Calculated properties

underdense amorphous InGaZnO4 of density 4.75 g/cm³, Ga atom (bonded to 4 O at 1.77 to 2.00 Å), pristine structure from quench run 3; LAK on r2SCAN geometries (remark: such values missed their lab check; a learned potential made the glass); ⁷¹Ga NMR quadrupolar coupling parameter C_Q 28.3 MHz
OH-terminated amorphous SiO2 (4.1 OH nm⁻²), reaction O-H* + TaCl5 → O-TaCl4* + HCl at a full inhibitor layer of (dimethylamino)trimethylsilane (bound by SiMe3(NMe2) + H* → SiC3H9* + C2H7N; 2.8 per nm²), 1.45 nm² supercell, gas pressure 10 Pa; transition-state theory on ωB97M-V//r2SCAN+rVV10 (remark: not checked against measurements; one patch of a glass that a learned potential made; the slab has a lower form; with estimated vibrations); log10(k/s⁻¹) from the adsorbed state at 400 °C 0.4